First-principles data

According to r2SCAN, an O atom (neighbours Ga at 1.96 Å (which has 4 O), In at 2.19 Å (5 O), In at 2.21 Å (5 O), In at 2.25 Å (5 O); 2.71 Å from the defect) at an O vacancy (charge +2; the missing O was bonded to 2 In, 1 Ga and 1 Zn; nearest metals Ga at 2.1 Å, In at 2.2 Å, In at 2.7 Å, Zn at 2.9 Å and Ga at 3.1 Å) in reduced-density amorphous InGaZnO4 (ρ = 4.75 g cm⁻³) (remark: not checked against measurements; a learned potential made the glass; includes a lasting rearrangement of the glass; without the cell's charged background, about 0.2 eV higher per unit of positive charge; with the core hole its sign may differ) has an initial-state contribution to the O 1s binding energy shift from the average over O atoms in the defect-free film of 1.40 eV and a change in the atom's initial-state O 1s binding energy on introducing the defect of 0.81 eV.